DFT results

According to HSE06 ΔSCF on r2SCAN geometries, an In atom (with a share of the trapped electrons; neighbours O at 2.04, 2.17, 2.22 and 2.44 Å; nearest metal Ga at 2.79 Å; 1.78 Å from the defect) at an O vacancy with one H 4.3 Å away (charge -1; as H on metal; the missing O was bonded to 1 In and 2 Ga; the metals nearest to the vacant site are Ga at 1.6 Å, Ga at 1.7 Å, In at 1.8 Å, Ga at 2.7 Å and Ga at 4.2 Å) in amorphous In-Ga mixed oxide with a molar In-to-Ga ratio of 1:1 (remark: not checked against measurements; a learned potential made the glass; metals trap two of the electrons, and in HSE06 such forms are almost never as stable as charge +1; without the cell's charged background, about 0.2 eV higher per unit of positive charge) has an indium 3d core-level binding energy minus its mean value in the film without defects of -0.56 eV. At the LAK ΔSCF on r2SCAN geometries level, an In atom (neighbours O at 2.03, 2.06, 2.12, 2.23 and 2.40 Å; nearest metal In at 3.27 Å; 2.74 Å from the defect) at interstitial H (charge +1; as a hydroxyl; nearest metals In at 2.5 Å, In at 2.6 Å, In at 2.7 Å, In at 2.8 Å and In at 3.2 Å) in amorphous In-Zn mixed oxide with a molar In-to-Zn ratio of 5:1 (remark: not checked against measurements; a learned potential made the glass; without the cell's charged background, about 0.2 eV higher per unit of positive charge) shows an indium 3d core-level binding energy minus its mean value in the film without defects of 0.39 eV.